DFT results

Crystal & Space group & Theory & Remark & Energy of mixing from Sc4SnSe3 and Sc4SnS3 in the Cmmm structure [meV/atom] \\
\hline
Sc$_{4}$SnSe$_{2}$S & Imma, No. 74 & r2SCAN+SOC & doubtful: it includes the strain energy of another functional's geometry & 18.72 \\